We ran r2SCAN-D4//ωB97X-D3(BJ) on e + TaFCl$_2$ → F + TaCl$_2$+ + 2e (dissociative ionization, gas phase) (remark: not checked against measurements; a ground state's spin is unsure) and found that its thermodynamic threshold energy at 0 K is 14.18 eV.
When a dangling bond on a Ga atom back-bonded to two As and one O, near the interface between Al$_2$O$_3$ and In$_{0.5}$Ga$_{0.5}$As(001) terminated by cations (0.5 Å into the In0.5Ga0.5As from interface 1, the upper cation-terminated (001) face of In0.5Ga0.5As against Al2O3, total charge 0, reaction: Ga• + H2O → Ga-OH + H) is calculated with RPBE (remark: one path at one site in one model; the released atom ends up bonded, not free; the reactants have a lower arrangement; not checked against measurements), the activation energy of the forward reaction is 0.97 eV.
When orthorhombic AlPd$_2$ (Pnma, #62) (r2SCAN structure, axes b < a < c) is calculated with PBEsol + Boltzmann transport with a constant relaxation time (remark: the same calculation in r2SCAN missed its lab check on Hall coefficients for a constant mean free path; the mean Hall coefficient's sign depends on the scattering that is assumed), the ordinary R$_H$ (B ∥ a, B → 0, 295 K) is 1.91 ×10⁻¹⁰ m³/C, the ordinary R$_H$ (B ∥ b, B → 0, 295 K) is -0.114 ×10⁻¹⁰ m³/C, the normal Hall coefficient at 295 K in a weak magnetic field parallel to c (negative for n-type conduction) is 2.29 ×10⁻¹⁰ m³/C and the ordinary Hall effect (OHE) coefficient averaged over orientations at 295 K (weak field, negative for electrons) is 1.36 ×10⁻¹⁰ m³/C.
We ran DFT (PBEsol) on charge-compensated Ca-doped tetragonal HfO$_2$ (P42/nmc) with Ca on 3.12% of cation sites and vacancies on 1.56% of O sites (clamped to the polar phase's (111) plane at 0% biaxial strain, in its own lowest orientation, one quasi-random Hf31CaO63 cell) (remark: the same calculation in r2SCAN+rVV10 missed its lab check; the tetragonal cell is distorted, and is tetragonal only on average; linear only in small fields) and found that its mean static relative permittivity at constant strain is 39.6, its clamped static out-of-plane κ for a fourfold axis about 55° to the film normal is 36.3, its smallest principal static relative permittivity, strain-clamped is 22.3, its middle principal static relative permittivity at fixed strain is 41.9 and its maximum principal value of the clamped static dielectric tensor (constant strain) is 54.5.
We ran harmonic transition-state theory on r2SCAN+rVV10//rev-vdW-DF2 on AlH$_2$(a) → AlH(a) + H(a) on the Cu(111) facet (remark: the same calculation in rev-vdW-DF2 missed its lab check on barriers) and found that its decadic logarithm of the forward rate coefficient in s⁻¹ at 200 °C is 12.7, its decadic logarithm of the forward rate coefficient in s⁻¹ at 300 °C is 12.7, its decadic logarithm of the forward rate coefficient in s⁻¹ at 400 °C is 12.8 and its log₁₀(k_−1/s⁻¹), reverse step, per site with θ = 1 for each reacting adsorbate, T = 300 °C is 11.3.
When the gas-phase reaction Al(iPr-amd)Cl2 → AlHCl2 + CH3CH(CH3)NC(CH3)NC(CH3)CH3 (iPr-amd: N,N'-diisopropylacetamidinate) is calculated with r2SCAN+rVV10//PBE0-D3(BJ) (remark: not checked against measurements), the reaction enthalpy at 298 K is 317.3 kJ mol⁻¹.
When the Σ3 (112) symmetric tilt grain boundary about the [1$\bar{1}$0] axis in CsCl-type RuAl, with Mg substituting for Al (1.15 solute atoms per nm²) is calculated with r2SCAN meta-GGA (remark: not checked against measurements), the E$_{seg}$ (best site, relative to the matching site in bulk RuAl, negative if bound) is -0.34 eV.
When the reaction O-H* + Ru(acac)2(CO)2 → O-Ru(acac)(CO)2* + Hacac (Ru(acac)2(CO)2 = bis(acetylacetonato)dicarbonylruthenium) at a full inhibitor layer of (dimethylamino)trimethylsilane (bound by SiMe3(NMe2) + H* → SiC3H9* + C2H7N; 2.8 per nm²), less one molecule per cell, on amorphous SiO$_2$ with 4.1 OH/nm² (1.45 nm² cell, gas at 10 Pa) is calculated with transition-state theory on HSE06-D3(BJ)//r2SCAN+rVV10 (remark: not checked against measurements; crowded by its periodic images; from a constrained structure, not a true saddle; one patch of a glass that a learned potential made; the slab has a lower form; the top may be a constrained point on the way into the layer; with estimated vibrations), the Arrhenius activation energy E$_a$ with the adsorbed state as initial state, T = 250 °C is 1.61 eV and the log10 of the rate constant from the adsorbed state in s⁻¹ at 250 °C is -4.4.
We ran r2SCAN+rVV10 on the etch step (*Si)SiCl3 + HF(g) + H2O(g) → *SiH + H2O(g) + SiCl3F(g) (HF breaking the last Si-Si back bond, with H2O as the proton's relay) on Si(111) with one H bonded to every outermost Si atom (1.15 nm² cell) (remark: this method missed its lab check on barriers; a higher saddle may lie on the way; the saddle covers only a later part of the step) and found that its E(TS) − E(adsorbed state) is 1.85 eV and its transition-state energy relative to the separated reactants is 1.06 eV.
We ran rev-vdW-DF2 on Co(CO)$_4$ adsorbed on Si-terminated CoSi$_2$(111) with 16.1 × 10¹⁴ atoms/cm² of predeposited Si (1.12 nm² cell) (remark: this method missed its lab check on clean surfaces) and found that its adsorption energy ΔE$_{ads}$ (exothermic negative) is -1.64 eV and its ΔE$_{ads}$ relative to the clean surface (positive = weaker adsorption) is 0.25 eV.
When the bimolecular gas-phase exchange WCl$_6$ + AlH$_3$ → WHCl$_5$ + AlH$_2$Cl is calculated with transition-state theory with Eckart tunneling on CCSD(T)//ωB97X-D3(BJ) (remark: not checked against measurements; part of the path wasn't followed, so the barrier may be higher; its basis overbinds saddles with such heavy atoms, so the barrier is probably too low), the common logarithm of the high-pressure limiting rate coefficient in cm³ molecule⁻¹ s⁻¹ at 100 °C is -14.9, the common logarithm of the high-pressure limiting rate coefficient in cm³ molecule⁻¹ s⁻¹ at 200 °C is -14.3, the common logarithm of the high-pressure limiting rate coefficient in cm³ molecule⁻¹ s⁻¹ at 300 °C is -13.9 and the common logarithm of the high-pressure limiting rate coefficient in cm³ molecule⁻¹ s⁻¹ at 400 °C is -13.6.
We ran r2SCAN-D4//ωB97X-D3(BJ) on the gas-phase dissociative ionization e⁻ + SnHMe2 → SnHMe⁺ (rearranged) + CH3 + 2 e⁻ (remark: not checked against measurements) and found that its thermodynamic threshold energy at 0 K is 8.88 eV.
We ran HSE06-D3(BJ)//r2SCAN+rVV10 on the reaction Al* + PMe3(g) → Al(PMe3)* at a top Al atom (originally bonded to 3 F and 3 O) on fluorinated α-Al2O3(0001), with 10.2 F per nm² (in a rebuilt form of the surface, 1.37 nm² cell) (remark: not checked against measurements; a state may be metastable; the starting site has a lower form; the surface has many rebuilt forms, and lower ones may exist) and found that its ΔE of ligand uptake is -2.25 eV.
We ran r2SCAN+rVV10 on the reaction Al-O + H2O → Al-OH + H-O of one molecule with one Al-O bond in non-crystalline MgAl$_2$O$_4$ (lowest found in a search over such bonds) (remark: this method missed its lab check on reaction energies; a learned potential made the glass; the search is unsure in glasses with a metal; the attacked bond doesn't fully break; includes a lasting rearrangement of the glass) and found that its E(product) − E(empty glass) − E(free molecule) is -1.25 eV.
When the gas-phase ion-pair formation e⁻ + SnMe(NH2)3 → Sn(NH2)3⁺ + CH3⁻ + e⁻ is calculated with r2SCAN-D4//ωB97X-D3(BJ) (remark: not checked against measurements; a structure keeps a stray imaginary mode), the thermodynamic threshold energy at 0 K is 9.33 eV.
We ran r2SCAN meta-GGA on a Ga atom (bonded to 4 O; 2.89 Å from the defect) at interstitial H (charge -1; as a hydroxyl; nearest metals Zn at 2.3 Å, Zn at 2.4 Å, Ga at 2.5 Å, Ga at 2.6 Å and In at 2.6 Å) in In-Ga-Zn oxide (amorphous, 3:1:1 metal atomic ratio) (remark: not checked against measurements; a learned potential made the glass; it may ionize in a larger cell; metals trap two of the electrons, and in HSE06 such forms are almost never as stable as charge +1; without the cell's charged background, about 0.2 eV higher per unit of positive charge; with the core hole its sign may differ) and found that its initial-state Ga 1s core-level binding energy shift relative to the Ga average in the defect-free film is 0.09 eV and its initial-state Ga 1s core-level shift (CLS) from the same atom's binding energy in the pristine structure is -0.06 eV.
We ran PBEsol + Kubo-Greenwood on randomly placed interstitial C atoms in NiAl (Pm-3m) (2.8 per 100 lattice sites, begun on the site that a learned potential chose, atoms at rest, averaged over directions) (remark: not checked against measurements; the interstitials may not be on their most stable site; another site could change it twofold or more; many interstitials left their starting site) and found that its residual resistivity ρ$_0$ is 37.9 μΩ cm and its ratio of residual resistivity ρ$_0$ to defect content is 13 μΩ cm per % of sites.
When Li replacing Zn ($\mathrm{Li_{Zn}}$) in rhombohedral IGZO (R3m, #160) (ordered model, charge -1, no free-carrier scattering, averaged over directions) is calculated with r2SCAN + T-matrix and Boltzmann transport (remark: this method missed its lab check on dopants that give free carriers; the defect's scattering is probably a little low; the real, disordered material conducts heat much less well), the k$_L$ (300 K, defect conc. 1e17 cm⁻³) is 24.8 W m-1 K-1, the lattice component of the thermal conductivity at room temperature with 1 × 10¹⁸ defects per cm³ is 24.7 W m-1 K-1, the κ$_{ph}$ (T = 300 K, n$_{def}$ = 1 × 10¹⁹ cm⁻³) is 24.4 W m-1 K-1, the lattice contribution to the thermal conductivity at room temperature with 1 × 10²⁰ defects per cm³ is 22.3 W m-1 K-1 and the lattice thermal conductivity at room temperature for a defect concentration of 1 × 10²¹ cm⁻³ is 15.7 W m-1 K-1.
When the gas-phase dissociative electron attachment e⁻ + RuCl2Br → RuCl2 + Br⁻ is calculated with B2GP-PLYP-D3(BJ)//ωB97X-D3(BJ) (remark: not checked against measurements), the thermodynamic threshold energy at 0 K is -1.23 eV.
When the reaction Al(C2H5)(dmap)* → Al(dmap)* + C2H5* on Al-terminated θ-CuAl2(001) (dmap: 1-dimethylamino-2-propoxide) is calculated with optB88-vdW//rev-vdW-DF2 (remark: the same calculation in rev-vdW-DF2 missed its lab check), the energy barrier for the surface reaction from the adsorbed initial state is 0.59 eV.
When polar orthorhombic (Pca2_1) HfO$_2$, Zr on 75% of cation sites, dopants filling adjacent cation planes in turn, planes normal to the polar phase's c axis (stress-free, Zr24Hf8O64 cell, uniform polarization reversal with oxygen crossing the cation planes, through Pbcm) is calculated with r2SCAN+rVV10, the anion switching displacement relative to the cations (mean) is 0.693 Å and the Z* of an anion averaged over its travel is -2.03 e.
When the reaction TaCl3* → TaCl2* + Cl* on Al-terminated Al3Ta(110) is calculated with RPBE//rev-vdW-DF2 (remark: may be bound too weakly, as this method favours another spin), the energy barrier for the surface reaction from the adsorbed initial state is 0.27 eV and the E$_{TS}$ relative to the gas-phase reactant is -2.52 eV.
We ran rev-vdW-DF2 on adsorbed cyclo-BBB on the (321) surface of molybdenum and found that its minimum bond length from adsorbed-species boron to surface molybdenum is 2.20 Å and its maximum B-B bond length within the adsorbate is 1.69 Å.
We ran ωB97M-V/C-PCM//B3LYP-D4 on the cleavage of the SiF-Si backbond by HF$_2$⁻ in water at a corner of the H-capped Si10 cage model of Si(111) (3 further explicit waters, etchant at 1 mol/L, associative path) (remark: this method missed its lab check; no saddle was found, so a constrained structure stands in for it) and found that its G(TS2) − G(separated reactants) for the Si–Si bond-breaking step at 25 °C is 75.0 kJ mol⁻¹.
We ran unimolecular rate theory on CCSD(T)//PBE0-D3(BJ) on gaseous MoO3 (10 Pa in 100 Pa of N2) (remark: the same calculation in ωB97M-V missed its lab check on main-group rates; a large T1 diagnostic) and found that its log10(k$_{max}$ / s⁻¹) for total one-step unimolecular decomposition at 100 °C, with k$_{max}$ an upper bound is -65.6, its log10(k$_{max}$ / s⁻¹) for total one-step unimolecular decomposition at 200 °C, with k$_{max}$ an upper bound is -49.0, its log10(k$_{max}$ / s⁻¹) for total one-step unimolecular decomposition at 300 °C, with k$_{max}$ an upper bound is -38.2 and its log10(k$_{max}$ / s⁻¹) for total one-step unimolecular decomposition at 400 °C, with k$_{max}$ an upper bound is -30.7.
When F-containing a-HfO$_2$ after O → 2 F exchange at 0.8 O/nm² (rearranged structure) (1.20 nm² cell) is calculated with r2SCAN+rVV10 (remark: one patch of a glass that a learned potential made), the vacuum potential energy step change from the unmodified surface, relative to the deep-slab potential is -0.26 eV.
We ran optB88-vdW//rev-vdW-DF2 on cyclo[CH2CH2CH2CH2CH2] adsorbed on Mo/N-terminated β-Mo2N(001) (remark: the same calculation in rev-vdW-DF2 missed its lab check) and found that its adsorption energy ΔE$_{ads}$ (exothermic negative) is -0.73 eV and its formation energy ΔE$_f$ with respect to gaseous CH$_4$ and H$_2$ is 2.75 eV.
We ran r2SCAN-D4//PBE0-D3(BJ) on the gas-phase reaction SnH3(OEt) → SnH2 + EtOH (remark: not checked against measurements) and found that its reaction enthalpy at 298 K is 104.9 kJ mol⁻¹.
When AlMe2Cl adsorbed on fluorinated wurtzite ZnO(10-10), with 11.9 F per nm² (coverage 0.75 per nm², intact) is calculated with RPA@PBEsol//r2SCAN+rVV10 (remark: not checked against measurements; counts from the monomer, though the vapour can be largely dimers; the surface is metastable, as it has a lower form; at best metastable, as a reacted form is lower in r2SCAN+rVV10; a bond of the surface opens), the adsorbate binding energy E$_b$ (more negative = stronger binding) is -1.65 eV.
We ran HSE06 hybrid DFT on H replacing O ($\mathrm{H_{O}}$) in cubic magnesium monoxide (Fm$\bar{3}$m, #225) and found that its nearest-neighbor H-Mg distance (charge state +1) is 2.20 Å and its magnitude of the H displacement from its lattice site for defect charge +1 is 0.00 Å.
We ran r2SCAN meta-GGA on an O atom (bonded to 2 In and 2 Zn; 3.51 Å from the defect) at an O vacancy (charge 0; the missing O was bonded to 1 In, 1 Ga and 1 Zn; nearest metals Ga at 1.6 Å, Zn at 1.8 Å, In at 2.0 Å, Zn at 3.4 Å and Ga at 3.5 Å) in In-Ga-Zn oxide (amorphous, 1:2:1 metal atomic ratio) (remark: such values missed their lab check; a learned potential made the glass) and found that its ¹⁷O C_Q is -1.68 MHz and its asymmetry parameter of the nuclear quadrupole interaction is 0.69.
We ran LC-ωPBE-D3(BJ)/SMD//B3LYP-D4 on the aqueous cleavage of the In-O bond of In(OH)2(H2O)-OZn(OH)(H2O)2 (a cluster model of an oxide of In, Ga, Zn or Sn, such as IGZO or ITO) by water (3 further explicit waters, in pure water, hydrolysis) (remark: this method missed its lab check; the metal has fewer neighbors than in many solids, so may react far more easily than its film; the metal may hold too few waters; ωB97M-V's barriers on metals are below measured ones; forms with a further bridge, which can be much lower, were left out) and found that its activation free energy at 25 °C (largest rise from the reactants or any earlier minimum) is 39.8 kJ mol⁻¹ and its base-10 logarithm of the per-bond Eyring rate (s⁻¹) in neat water at 25 °C is 5.8.